{"formula": "ZrO2 with a largely disordered Cd overlayer, with 4.5 O/nm² at the interface", "xc": "r2SCAN with HSE06 band edges", "remark": "a learned potential made the glass; doubtful", "p-SBH [eV]": 3.206}
{"formula": "Au(111) on Bi2O3(010) (bismite structure)", "xc": "r2SCAN+rVV10 with HSE06 band edges", "n-SBH [eV]": 1.71}
{"formula": "NiAl contact on 4H-SiC(000-1)", "xc": "r2SCAN", "interfacial energy σ [J m⁻²]": 2.09}
{"formula": "film of R-3m Bi4Se3(0001) on Cmcm BaPdS2(110)", "xc": "r2SCAN+rVV10", "remark": "this method failed a lab check: work of separation", "ideal work of separation [J m⁻²]": 0.35}
{"formula": "Fm-3m GeTe(100)/Pm-3m KHgF3(100) heterojunction", "xc": "r2SCAN+rVV10 with HSE06 band edges", "valence band offset ΔEv (positive if lower in KHgF3) [eV]": 1.99, "conduction band offset ΔEc (positive if lower in KHgF3) [eV]": 0.11}
{"formula": "P63/mmc WSe2(0001)/P63mc CdSe(0001)A heterojunction", "xc": "r2SCAN+rVV10 with HSE06 band edges", "valence band offset ΔEv (positive if lower in CdSe) [eV]": 0.35, "conduction band offset ΔEc (positive if lower in CdSe) [eV]": 0.31}
{"formula": "I4/mmm MoSi2(001) on Pmn21 Cu2HgSiS4(110)", "xc": "r2SCAN+rVV10 with HSE06 band edges", "remark": "this method failed a lab check: a barrier's change between two metals on one substrate", "n-SBH [eV]": 0.43, "p-SBH [eV]": 1.21}
{"formula": "film of P42/mnm FeF2(001) on F-43m TbNiSb(100)", "xc": "r2SCAN+rVV10", "ideal work of separation [J m⁻²]": 1.81, "shortest film–substrate distance [Å]": 2.33, "interfacial dipole shift [eV]": -0.31}
{"formula": "RuGa contact on 4H-SiC(0001)", "xc": "r2SCAN", "interfacial energy σ [J m⁻²]": 1.51}
{"formula": "ML ZrNCl/Ru(10-11) interface", "xc": "r2SCAN+rVV10", "energy per unit area to separate the interface into unrelaxed slabs [J m⁻²]": 0.487, "interfacial separation d_int [Å]": 2.689, "work function Φ of the contact [eV]": 5.054, "vacuum-level shift ΔE_vac upon sheet adsorption [eV]": -0.358}
{"formula": "P-4m2 InGaAs2(112) [zincblende (110)] on P-4m2 AlInAs2(100) [zincblende (110)], fit 3", "xc": "r2SCAN+rVV10", "remark": "not checked against measurements", "valence band offset ΔEv (positive if lower in AlInAs2) [eV]": 0.23, "conduction band offset ΔEc (positive if lower in AlInAs2) [eV]": -0.66}
{"formula": "In0.0625Ga0.9375N/Al0.5625Ga0.4375N on GaN(0001)", "xc": "HSE06 with spin–orbit coupling", "remark": "this method failed a lab check: barrier for holes", "valence band offset ΔEv (positive if lower in Al0.5625Ga0.4375N) [eV]": 0.429}
{"formula": "F-43m CdSe(110) on Fm-3m CdF2(110)", "xc": "r2SCAN+rVV10 with HSE06 band edges", "valence band offset ΔEv (positive if lower in CdF2) [eV]": 3.63, "conduction band offset ΔEc (positive if lower in CdF2) [eV]": -0.20}
{"formula": "film of P63/mmc Ti2InN(0001) on Pnma Sr2Sn(001)", "xc": "r2SCAN+rVV10", "remark": "this method failed a lab check: work of separation", "ideal work of separation [J m⁻²]": 1.88}
{"formula": "CuGa2 contact on c-BN(110)", "xc": "r2SCAN", "interfacial energy σ [J m⁻²]": 3.61}
{"formula": "IrSi contact on AlN(0001)", "xc": "r2SCAN with HSE06 band edges", "remark": "this method failed its lab check", "n-SBH [eV]": 3.35, "p-SBH [eV]": 2.25}